First-principles data

GGA-PBEsol run on Ti3Mo2Zn [P4/mmm] finished: B0 = 152 GPa
r²SCAN run on cadmium mercury sulfide CdHgS2 [P3m1, No. 156] finished: a = 4.180 Å, c lattice constant = 13.60 Å, mass density = 6.086 g/cc, average nearest-neighbor distance = 2.554 Å